Computed values

Crystal  Symmetry  Case  Functional  Remark  Result
intermetallic TaGa  No. 63  -  r2SCAN+rVV10  -  volume per atom 16.0 Å³/atom
In2BiTe  P-3m1  (0001) surface  RPBE  -  RPBE ΔE_ads(*O) 1.89 eV; ΔE_ads(CO) at the RPBE level -0.01 eV; difference in adsorption energy (O minus CO) calculated with the RPBE functional 1.90 eV
Rb4SnO3 (rubidium tin oxide)  No. 61  (001) slab  r2SCAN+rVV10  -  surface energy 0.31 J m⁻²
FeTi2O5 (iron titanium oxide)  No. 15  -  r²SCAN  -  magnetic moment per atom 0.00 μB/atom
(H3O)MgZr2(HSO4)(SO4)5·3H2O  No. 1  -  HSE  -  calculated E_g 5.76 eV
intermetallic La4NiSn8  No. 25  -  r2SCAN+rVV10  -  shear modulus μ 37 GPa; Young's modulus 93 GPa
Ca3Al2O6 (calcium aluminum oxide)  No. 1  -  r²SCAN  -  compression modulus 80 GPa
intermetallic Pt4Ag5  No. 139  -  r²SCAN  -  shear modulus μ 47 GPa; Young's modulus 128 GPa
Th2CI3  No. 60  (100) slab  r2SCAN+D4  -  surface energy 0.18 J m⁻²
Sr2La8TiSi5O26  No. 1  -  r²SCAN  -  density 5.23 g/cm³; E_hull (compound itself excluded from the hull) 10 meV atom⁻¹; cohesive energy of the solid 6.82 eV per atom
ScTi2N2 (scandium titanium nitride)  No. 71  -  r2SCAN+rVV10  -  heat of formation -1.75 eV per atom
Ho5Rh2O12  C2/m  -  r²SCAN  4f moments left out; the magnetic order is undecided  magnetic moment per atom 0.16 μB/atom